DFT results

Task: estimate the PBEsol result for Ba2CdB2O6 (space group C2/m) (+1% uniaxial strain along [010]).
Answer: ε$_s$ 13.2

Task: estimate the PBEsol result for CdZn$_3$TeSe$_3$ (space group #6) (remark: doubtful).
Answer: ε$_s$ 11.2

Q: What does r²SCAN+D3(BJ) give for SrZnO$_2$ (space group #152)?
A: The ε$_s$ is 14.2.

Q: What does PBEsol give for BaRhO$_6$I (space group #149) (+4.5% shear strain between [11-20] and [0001])?
A: The ε$_s$ is 11.5.

Q: What does r²SCAN+D3(BJ) give for BeMg$_3$O$_4$ (space group #121)?
A: The ε$_s$ is 6.3.

Q: What does r2SCAN give for K2SnF6 (space group P-31m)?
A: The ε$_s$ is 4.7.

Q: What does r2SCAN give for MgCdSi$_2$As$_4$ (space group #82) (+2.4% uniaxial strain along [110])?
A: The ε$_s$ is 12.4.

Task: estimate the r2SCAN result for RbAg2RhF6 (space group R-3) (+1.6% biaxial strain in the (11-20) plane, other dimensions held).
Answer: ε$_s$ 6.3

Task: estimate the r2SCAN result for NaCd$_2$AlSe$_4$ (space group #82) (at 2 GPa).
Answer: ε$_s$ 8.0

Task: estimate the r2SCAN result for MgV2O6 (space group C2/m) (-1.2% uniaxial strain along [100]) (remark: doubtful: a label or description may not fit the structure that was computed).
Answer: ε$_s$ 11.6

Q: What does r2SCAN give for Sc$_2$GaAl$_2$N$_5$ (space group #160)?
A: The ε$_s$ is 36.1.

Task: estimate the r2SCAN result for SrInAlTe$_4$ (space group #125).
Answer: ε$_s$ 11.3

Task: estimate the r²SCAN+D3(BJ) result for YInGaAlN4 (space group Pm).
Answer: ε$_s$ 11.5

Q: What does PBEsol give for Rb$_3$TaSe$_2$Po$_2$ (space group #42)?
A: The ε$_s$ is 8.3.

Q: What does r2SCAN give for ordered Ba$_{0.8}$Sr$_{0.2}$O (space group #87) (remark: doubtful: two programs disagree under PBEsol)?
A: The ε$_s$ is 51.2.

Q: What does r2SCAN give for KCaBi (space group #129)?
A: The ε$_s$ is 12.6.

Task: estimate the r2SCAN result for Sr$_2$BaCaMg$_2$P$_2$As$_2$ (space group #8).
Answer: ε$_s$ 14.9

Task: estimate the PBEsol result for orthorhombic BeSiN$_2$ (space group #33) (+0.8% biaxial strain in the (001) plane).
Answer: ε$_s$ 8.9

Q: What does r2SCAN give for CaAl$_2$O$_4$ (space group #11) (+2.4% uniaxial strain along [100])?
A: The ε$_s$ is 10.3.

Task: estimate the PBEsol result for BaSr$_3$Zn$_4$O$_8$ (space group #6).
Answer: ε$_s$ 15.2

Q: What does PBEsol give for WN2 (space group P-6m2)?
A: The ε$_s$ is 13.7.

Task: estimate the r2SCAN result for Pb2HfO4 (space group P42/mbc) (on the lattice of Sn2HfO4).
Answer: ε$_s$ 15.8

Q: What does r2SCAN give for low-pressure Mg$_3$BN$_3$ (+3% uniaxial strain along [1-100], other dimensions held)?
A: The ε$_s$ is 9.1.

Task: estimate the PBEsol result for Cs$_2$OsO$_2$F$_4$ (space group #12) (+2.4% uniaxial strain along [001], other dimensions held) (remark: doubtful).
Answer: ε$_s$ 9.3

Q: What does r2SCAN give for SrNiTeO$_6$ (space group #149)?
A: The ε$_s$ is 9.9.

Task: estimate the r2SCAN result for Mg2TaN3 (space group C2/m).
Answer: ε$_s$ 57.5

Task: estimate the r²SCAN+D3(BJ)-ATM result for K4AuHCl2 (space group P2/m).
Answer: ε$_s$ 7.0

Q: What does PBEsol give for MgGaAsO (space group #29) (remark: doubtful)?
A: The ε$_s$ is 14.2.

Q: What does PBEsol give for AgAl$_3$As$_2$Te$_2$ (space group #115) (+1.6% biaxial strain in the (100) plane) (remark: doubtful)?
A: The ε$_s$ is 11.7.

Task: estimate the PBEsol result for HgAlInSe$_4$ (space group #82) (remark: doubtful).
Answer: ε$_s$ 13.0

Task: estimate the PBEsol+D3(BJ)-ATM result for LiTaIrAl (space group #216) (remark: doubtful).
Answer: ε$_s$ 32.3

Task: estimate the PBEsol result for 3R β-CuCNS (space group R3m) (+2% uniaxial strain along [11-20]).
Answer: ε$_s$ 5.7